r2SCAN+rVV10 gives Ba3Pt2Bi4 (C2/m) an absorptive part ε_2 of the interband dielectric function averaged from 800 to 2500 nm of 17. r²SCAN predicts that Pd3In8Ga (Pm-3m) (remark: metallic, and in good metals electrons carry most of the heat) has a ratio of bulk to shear moduli (K/G) of 2.79, a longitudinal speed of sound of 3.72 km s⁻¹, a shear sound velocity of 1.83 km s⁻¹, a mean sound velocity v_m of 2.05 km s⁻¹, a characteristic Debye temperature Θ of 217 K and a κ_L,min of 0.52 W m-1 K-1. r²SCAN gives Y4CTe (No. 15) a plasma frequency ω_p of 1.81 eV, a root-mean-square Fermi velocity of 2.31 ×10⁵ m/s, an electrical resistivity times electron MFP of 36.7 ×10⁻¹⁶ Ω m², an ω_p,min of 1.33 eV, a largest intraband plasma frequency of 2.15 eV and a resistivity scaling figure of merit ρλ for the best axis of 26.1 ×10⁻¹⁶ Ω m². r²SCAN predicts that Sc5Ag4Si6 (Immm) has a plasma frequency ω_p of 2.46 eV, a root-mean-square Fermi velocity of 3.12 ×10⁵ m/s, an electrical resistivity times electron MFP of 27.4 ×10⁻¹⁶ Ω m², an ω_p,min of 1.94 eV, a largest intraband plasma frequency of 2.77 eV and a resistivity scaling figure of merit ρλ for the best axis of 22.3 ×10⁻¹⁶ Ω m². r²SCAN predicts that CaPbGeO5 (No. 15) has a CBM effective mass of 0.40 mₑ. r²SCAN predicts that PrFeGe3 (No. 107) has an electric field gradient (EFG) V_zz at iron nuclei of 0.43 ×10²¹ V/m² and an asymmetry parameter of the electric field gradient at Fe of 0.00. r2SCAN+rVV10 gives La7As5Te (No. 63) a DOS-weighted average of E − E_F over occupied As 4p states of -2.49 eV, a Te 5s electron count per atom (filled states) of 1.6, a DOS-weighted average of E − E_F over occupied Te 5s states of -12.24 eV, a Te 5p electron count per atom (filled states) of 4.5 and a DOS-weighted average of E − E_F over occupied Te 5p states of -4.00 eV. r²SCAN gives Mg2ZnAl9 (No. 123) an enthalpy of formation of 0.03 eV atom⁻¹. r2SCAN+rVV10 predicts that Cs4Ge(P2S6)2 (C2/c) has an E above hull of 0.0 meV atom⁻¹, a cohesive energy E_c of 3.62 eV atom⁻¹ and a density ρ of 3.01 g cm⁻³. In the lab, Cs4Ge(P2S6)2 (monoclinic) shows a density of 2.969 g/cm³ (calculated from X-ray cell). r²SCAN predicts that Ba2Ir2Sn2N (No. 12) has an elastic modulus c44 of 26.7 GPa, an elastic modulus c55 of 25.4 GPa, an elastic modulus c66 of 27.4 GPa, an elastic modulus c15 of -6.9 GPa, an elastic modulus c25 of 4.9 GPa and an elastic modulus c35 of 1.7 GPa. r2SCAN+SOC predicts that RbAcTiS4 (No. 11) has a valence-band spin splitting of 0.00 meV, a linear spin-splitting coefficient for holes of 0.00 eV Å, a conduction band spin-splitting energy of 0.00 meV and a conduction-band spin-splitting coefficient α of 0.00 eV Å. r2SCAN+rVV10 predicts that La3SnS2 (Immm) has a real relative permittivity (n² − k²) at 633 nm of 4.2 and an imaginary permittivity ε″ at 633 nm of 8.9. r²SCAN gives ScMgCu (No. 189) a reflectance at a wavelength of 450 nm of 53 %, a reflectance at a wavelength of 550 nm of 64 %, a reflectance at a wavelength of 633 nm of 68 % and a reflectance at a wavelength of 650 nm of 69 %. r²SCAN predicts that VNi2P2 (P-3m1) has a partial DOS of V 3d states at E_F per eV and V atom of 1.16, a partial DOS of Ni 3d states at E_F per eV and Ni atom of 0.78 and a partial DOS of P 3p states at E_F per eV and P atom of 0.37. r2SCAN+U predicts that Rb3Co(NO3)Cl4 (Pnma) has a Bader volume averaged over Rb sites of 27.7 Å^3, a Bader volume averaged over Co sites of 12.8 Å^3, a Bader volume averaged over N sites of 6.0 Å^3, a Bader volume averaged over Cl sites of 36.1 Å^3 and a Bader volume averaged over O sites of 16.4 Å^3. r²SCAN gives Ba3InAlGe2 (No. 44) a B_0 of 35 GPa. r²SCAN gives K2TiF6 (No. 225) an electric field gradient (EFG) V_zz at potassium nuclei of 0.00 ×10²¹ V/m², an electric field gradient (EFG) V_zz at titanium nuclei of 0.00 ×10²¹ V/m², an electric field gradient (EFG) V_zz at fluorine nuclei of 2.90 ×10²¹ V/m² and an asymmetry parameter of the electric field gradient at F of 0.00. r²SCAN predicts that La3MnAlS7 (P63) has a magnetic moment of 0.00 μB/atom. r²SCAN gives YCoAl (No. 62) a (ρλ)_max (worst transport axis) of 78.6 ×10⁻¹⁶ Ω m². r2SCAN+rVV10 gives C24H28Nd2O26 (No. 2) a Nd 5d electron count per atom (filled states) of 1.1, a normalized first moment of the occupied Nd 5d projected density of states about the VBM of -5.30 eV, a H 1s electron count per atom (filled states) of 0.4, a normalized first moment of the occupied H 1s projected density of states about the VBM of -7.98 eV, a C 2p electron count per atom (filled states) of 2.3 and a normalized first moment of the occupied C 2p projected density of states about the VBM of -5.83 eV. r2SCAN+U predicts that TlRa2Cu2CmO7 (No. 25) has an E above hull of 3 meV atom⁻¹, a density ρ of 9.46 g cm⁻³, a total magnetic moment of 0.00 μB per formula unit and a formation enthalpy with spin-orbit coupling of -1.989 eV atom⁻¹. r2SCAN+SOC gives CsAgBr6 (No. 2) a valence-band spin splitting of 0.00 meV, a linear spin-splitting coefficient for holes of 0.00 eV Å, a conduction band spin-splitting energy of 0.00 meV and a conduction-band spin-splitting coefficient α of 0.00 eV Å. r²SCAN predicts that Rh2ZrAl (P4/mmm) has a lightness in the CIE L*a*b* color space of 77, a colour parameter a* of -3, a CIELAB b* (+ yellow, − blue) of 3 and a CIELAB chroma of 4. r²SCAN gives Li2PbPuS4 (No. 10) an energy separation to the next valence band of the same spin of 0.23 eV.